Computed values

According to r²SCAN, Al4P3As [R3m] (biaxially strained by -1% in the (0001) plane) (remark: without LO-TO splitting) has a top optical phonon of 471 cm⁻¹.